crystal	space group	functional	result
Ca2Pt3ZnGe4	P-4m2	r2SCAN	nearest neighbours (Pt–Ge) 2.46 Å; nearest neighbours (Zn–Ge) 2.56 Å; nearest neighbours (Ca–Ge) 3.23 Å
C12H18O2S	C2	r²SCAN+rVV10	mean Bader charge (C) 0.00 e; mean Bader charge (H) 0.07 e; mean Bader charge (O) -1.27 e; mean Bader charge (S) 1.28 e
Sc2TiB6	P6/mmm	r2SCAN	field gradient Vzz (Sc) 1.00 ×10²¹ V/m²; field gradient's asymmetry (Sc) 0.00; quadrupole coupling size (Sc) 5.32 MHz; highest NQR line (Sc) 1.14 MHz; field gradient Vzz (Ti) 2.76 ×10²¹ V/m²; field gradient's asymmetry (Ti) 0.00
LaAgC	C2/m	r2SCAN	elastic constant (C44) 25.3 GPa; elastic constant (C55) 33.2 GPa; elastic constant (C66) 19.2 GPa; elastic constant (C15) -1.0 GPa; elastic constant (C25) 13.8 GPa; elastic constant (C35) 0.5 GPa